PET-OMAD-S (machine-learned potential) run on rhombohedral In4Ga3Sb7 (#160), ordered R3m structure with 14% unlike-atom pairs finished: ΔE_f = -0.08 eV/atom